TaCu2 in Fd-3m, cubic
functional: DFT (PBEsol)
average DOS within approximately ±0.2 eV of the Fermi level: 1.726 states/eV per atom